Simulation summary

We ran r²SCAN+rVV10 on a surface N atom (bonded to 3 Si; 2.8 Å below the surface's top heavy atom; one of 12 alike) of β-Si3N4(0001) with 6.0 OH and 6.0 NH per nm² (remark: the surface is metastable, as it has a lower form) and found that its shortest N–Si bond length is 1.73 Å and its distance from N to its farthest bonded Si neighbor is 1.74 Å.